Within r2SCAN+rVV10 with HSE06 band edges, LaCrO3(100) grown on AlGaAs2(112) [zincblende (110)] is found to have a valence band lineup (LaCrO3 measured from AlGaAs2) of -2.53 eV and a conduction band lineup (LaCrO3 measured from AlGaAs2) of 0.124 eV.
monoclinic Al2O3(100) grown on SrTiO3(110), coincidence cell 2 was studied in r2SCAN+rVV10 with HSE06 band edges, where its valence band lineup (Al2O3 measured from SrTiO3) equals 0.404 eV and its conduction band lineup (Al2O3 measured from SrTiO3) equals 3.71 eV.
P42/mnm MgF2(100) on R-3m BaGeF6(11-20) was studied in r2SCAN+rVV10 with HSE06 band edges, where its valence band lineup (MgF2 measured from BaGeF6) equals 0.254 eV and its conduction band lineup (MgF2 measured from BaGeF6) equals 1.33 eV.
Within r2SCAN+rVV10 with HSE06 band edges, Fm-3m CaO(100) on Cmcm La3TaO7(100) is found to have a valence band lineup (CaO measured from La3TaO7) of -0.0884 eV and a conduction band lineup (CaO measured from La3TaO7) of 0.296 eV.
BaO(100) grown on Sb2S3(100) was studied in r2SCAN+rVV10 with HSE06 band edges, where its valence band lineup (BaO measured from Sb2S3) equals 1.01 eV and its conduction band lineup (BaO measured from Sb2S3) equals 2.45 eV.
Within r2SCAN+rVV10 with HSE06 band edges, AlInN2(010) [wurtzite (10-10)] grown on BaO(100), coincidence cell 2 is found to have a valence band lineup (AlInN2 measured from BaO) of 0.343 eV and a conduction band lineup (AlInN2 measured from BaO) of -0.369 eV.
AlP(110) grown on NiF2(110), coincidence cell 2 was studied in r2SCAN+rVV10 with HSE06 band edges, where its valence band lineup (AlP measured from NiF2) equals 2.69 eV and its conduction band lineup (AlP measured from NiF2) equals -1.04 eV.
Fm-3m ZrO2(110) on F-43m GaAs(110) was studied in r2SCAN+rVV10 with HSE06 band edges, where its valence band lineup (ZrO2 measured from GaAs) equals -2.68 eV and its conduction band lineup (ZrO2 measured from GaAs) equals 1.01 eV.
Ag2BaGeS4(001) grown on BaTe(100) was studied in r2SCAN+rVV10 with HSE06 band edges, where its valence band lineup (Ag2BaGeS4 measured from BaTe) equals 0.366 eV and its conduction band lineup (Ag2BaGeS4 measured from BaTe) equals -0.0513 eV.
GaSb(100) grown on ZnAl2Te4(001), coincidence cell 2 was studied in r2SCAN+rVV10 with HSE06 band edges, where its valence band lineup (GaSb measured from ZnAl2Te4) equals 1.58 eV and its conduction band lineup (GaSb measured from ZnAl2Te4) equals -0.00198 eV.
Within r2SCAN+rVV10 with HSE06 band edges, SrTa2O6(100) grown on CuInS2(110), coincidence cell 2 is found to have a valence band lineup (SrTa2O6 measured from CuInS2) of -3.86 eV and a conduction band lineup (SrTa2O6 measured from CuInS2) of -0.242 eV.
RbLaS2(0001) grown on InP(111)A, coincidence cell 3 was studied in r2SCAN+rVV10 with HSE06 band edges, where its valence band lineup (RbLaS2 measured from InP) equals 0.789 eV and its conduction band lineup (RbLaS2 measured from InP) equals 2.83 eV.
Xe(110) grown on ScAlN2(110) [wurtzite (10-10)] was studied in r2SCAN+rVV10 with HSE06 band edges, where its valence band lineup (Xe measured from ScAlN2) equals -3.17 eV and its conduction band lineup (Xe measured from ScAlN2) equals -0.408 eV.
Within r2SCAN+rVV10 with HSE06 band edges, Li3TaO4(001) grown on cubic CdS(100) is found to have a valence band lineup (Li3TaO4 measured from CdS) of -1.39 eV and a conduction band lineup (Li3TaO4 measured from CdS) of 2.66 eV.
Within r2SCAN+rVV10 with HSE06 band edges, Cs2O(0001) grown on Ge(111) is found to have a valence band lineup (Cs2O measured from Ge) of -0.409 eV and a conduction band lineup (Cs2O measured from Ge) of 1.19 eV.
Within r2SCAN+rVV10 with HSE06 band edges, F-43m GaAs(100) on R-3m LaCuO2(01-12) is found to have a valence band lineup (GaAs measured from LaCuO2) of 1.83 eV and a conduction band lineup (GaAs measured from LaCuO2) of -0.679 eV.
CrSBr(001) grown on WSe2(0001) was studied in r2SCAN+rVV10 with HSE06 band edges, where its valence band lineup (CrSBr measured from WSe2) equals -1.47 eV and its conduction band lineup (CrSBr measured from WSe2) equals -1.15 eV.
P63/mmc MoS2(0001) on Fmmm Rb2P3(111) was studied in r2SCAN+rVV10 with HSE06 band edges, where its valence band lineup (MoS2 measured from Rb2P3) equals -1.05 eV and its conduction band lineup (MoS2 measured from Rb2P3) equals -0.963 eV.
Within r2SCAN+rVV10 with HSE06 band edges, Sr2SnS4(010) grown on GaAs(110) is found to have a valence band lineup (Sr2SnS4 measured from GaAs) of -1.53 eV and a conduction band lineup (Sr2SnS4 measured from GaAs) of 0.749 eV.
Pm-3m KMgF3(110) on P-3m1 BaMg2P2(0001) was studied in r2SCAN+rVV10 with HSE06 band edges, where its valence band lineup (KMgF3 measured from BaMg2P2) equals -6.78 eV and its conduction band lineup (KMgF3 measured from BaMg2P2) equals 1.26 eV.
P4/nmm Bi2OS2(001) on R-3m Al4C3(0001) was studied in r2SCAN+rVV10 with HSE06 band edges, where its valence band lineup (Bi2OS2 measured from Al4C3) equals -0.803 eV and its conduction band lineup (Bi2OS2 measured from Al4C3) equals -2.01 eV.
Within r2SCAN+rVV10 with HSE06 band edges, KF(100) grown on K3AuO(110), coincidence cell 2 is found to have a valence band lineup (KF measured from K3AuO) of -4.74 eV and a conduction band lineup (KF measured from K3AuO) of 2.25 eV.
Within r2SCAN+rVV10 with HSE06 band edges, RbAlF4(100) grown on HfS3(001) is found to have a valence band lineup (RbAlF4 measured from HfS3) of -3.16 eV and a conduction band lineup (RbAlF4 measured from HfS3) of 4.56 eV.
Within r2SCAN+rVV10 with HSE06 band edges, SrCO3(001) grown on WSe2(0001) is found to have a valence band lineup (SrCO3 measured from WSe2) of -0.667 eV and a conduction band lineup (SrCO3 measured from WSe2) of 4.32 eV.